First-principles data

According to HSE06, a vacancy of Si in 4H-SiC (P63mc) (in its lowest form at each charge) (remark: the spin is unsure; not checked against measurements) has a (0/-1) CTL above the VBM of 1.28 eV, a rate of change with pressure of ET − EV for the (0/-1) level of -7 meV/GPa and a pressure coefficient of EC − ε(0/-1) of 10 meV/GPa.
At the dielectric-dependent range-separated hybrid r2SCAN level, Mo_W defect in a free-standing 2H-WSe₂ monolayer (remark: a charge is only barely stable; such values missed their lab check) shows a (0/-1) CTL above the VBM of 2.56 eV, a (0/-1) CTL below the CBM of 0.02 eV and a vacuum-referenced (0/-1) charge transition level of -3.21 eV.
According to r2SCAN with HSE06 band edges + a polaron self-interaction correction, Sr_Ga in ZnInGaO₄ (#160) (remark: the host's gap may be too narrow; this method missed its lab check) has a (0/-1) CTL above the VBM of 1.03 eV and a (0/-1) CTL below the CBM of 2.00 eV.
According to dielectric-dependent range-separated hybrid r2SCAN, Nb on Mo's site beside N on S's site in free-standing monolayer 2H-MoS2 (remark: depends on the cell's size; such values missed their lab check) has a (+1/0) CTL above the VBM of 0.10 eV, a (+1/0) CTL below the CBM of 2.65 eV and a vacuum-referenced (+1/0) charge transition level of -6.56 eV.
At the r2SCAN with HSE06 band edges level, As_O in ordered Hf₀.₅Zr₀.₅O₂ (#4) (an ordered alloy, on the 2a site with 2 Zr + 1 Hf + 1 O neighbours at a mean 2.21 Å) (remark: a charge may not be stable; the host's gap may be too narrow; this method missed its lab check) shows a (+1/0) CTL above the VBM of 3.13 eV, a (+1/0) CTL below the CBM of 2.58 eV, a (0/-1) CTL above the VBM of 3.29 eV and a (0/-1) CTL below the CBM of 2.42 eV.
According to DD-RSH-CAM, Cr_Si in alpha-quartz SiO₂ (#154) (remark: less sure for a partly filled d or f shell; the host's gap may be too wide; this method missed its lab check) has a (+1/0) CTL above the VBM of 2.03 eV, a (+1/0) CTL below the CBM of 8.89 eV, a (0/-1) CTL above the VBM of 5.67 eV, a (0/-1) CTL below the CBM of 5.25 eV, a (-1/-2) CTL above the VBM of 9.29 eV and a (-1/-2) CTL below the CBM of 1.63 eV.
According to G₀W₀@r2SCAN + r2SCAN+rVV10 relaxation energies, Pb_W in 2H-WS₂ (remark: spin-orbit coupling matters here, and is left out; not converged with the cell's size; not checked against measurements) has a (-1/-2) CTL above the VBM of 1.13 eV.
According to r2SCAN+rVV10 with spin–orbit coupling, interstitial Co inside the layer in free-standing monolayer 2H-MoSe2 (remark: the same atoms are lower as another defect; such values missed their lab check) has a (+1/0) CTL above the VBM of -0.06 eV, a (+1/0) CTL below the CBM of 1.52 eV, a vacuum-referenced (+1/0) charge transition level of -5.54 eV, a (0/-1) CTL above the VBM of 0.97 eV, a (0/-1) CTL below the CBM of 0.49 eV and a vacuum-referenced (0/-1) charge transition level of -4.51 eV.
At the HISS level, Ir on Hf's site in monoclinic HfO2 (P21/c) (net spin 1 μB at charge -4 and 0 μB at charge -5, in a metastable form at charge -4) (remark: it has rearranged away from the named sites; one charge is never the lowest (negative U); an unsure charge correction; this method missed its lab check) shows a (-4/-5) CTL above the VBM of 5.28 eV and a (-4/-5) CTL below the CBM of 1.29 eV.
At the rev-vdW-DF2 level, Ge_Te defect in a free-standing 2H-MoTe₂ monolayer (remark: such values missed their lab check) shows a (0/-1) CTL above the VBM of 1.00 eV, a (0/-1) CTL below the CBM of 0.10 eV, a vacuum-referenced (0/-1) charge transition level of -4.08 eV, a (-1/-2) CTL above the VBM of 1.52 eV, a (-1/-2) CTL below the CBM of -0.42 eV and a vacuum-referenced (-1/-2) charge transition level of -3.56 eV.
At the r2SCAN with HSE06 band edges level, interstitial O in InAl7N8 (Cm) (an ordered alloy) (remark: a lower state may be missing; the host's gap may be too narrow) shows a (+1/0) CTL above the VBM of 1.36 eV, a (+1/0) CTL below the CBM of 3.17 eV, a (0/-2) CTL above the VBM of 2.94 eV and a (0/-2) CTL below the CBM of 1.60 eV.
At the HSE06 level, oxygen interstitial (O_i) in a-In-Ga-Zn-O with In:Ga:Zn = 2:3:1 (at a site where it rests at charge 0 as a peroxide ion, with O bonded to Ga at 1.91 Å, In at 2.13 Å, and O bonded to Zn at 2.05 Å, In at 2.25 Å, In at 2.62 Å) (remark: a learned potential made the glass; not checked against measurements, and a related check on crystals missed; one site in one model) shows a (0/-2) CTL above the VBM of 1.47 eV.
At the r²SCAN level, V_N in GaN (net spin 0 μB at charge +1 and 1 μB at charge 0) (remark: one charge would lose its carrier to a band; this method missed its lab check) shows a (+1/0) CTL above the VBM of 2.43 eV and a (+1/0) CTL below the CBM of -0.07 eV.
According to HSE06, Mo_Al in ordered Sc₀.₁₂₅Al₀.₈₇₅N (#8) (an ordered alloy, on the 2a site with 4 N neighbours at a mean 1.91 Å) (remark: less sure for a partly filled d or f shell; a charge may not be stable; the host's gap may be too narrow) has a (-1/-2) CTL above the VBM of 5.22 eV and a (-1/-2) CTL below the CBM of 0.16 eV.
According to HISS, Pt_Si in Si (net spin 0 μB at charge 0 and 1 μB at charge -1) (remark: the spin is unsure; this method missed its lab check) has a (0/-1) CTL above the VBM of 1.03 eV and a (0/-1) CTL below the CBM of 0.39 eV. Experimentally, Si (Fd-3m) has a defect level above the valence band of 0.92 eV (for Pt, acceptor, substitutional) and a defect level below the conduction band of 0.25 eV (for Pt, deep acceptor).
At the HSE06 level, O_F in rutile MgF₂ (#136) (remark: the carriers may be the host's own; a charge may not be stable; the host's gap may be too narrow; not checked against measurements) shows a (+1/0) CTL above the VBM of 1.36 eV and a (+1/0) CTL below the CBM of 8.10 eV.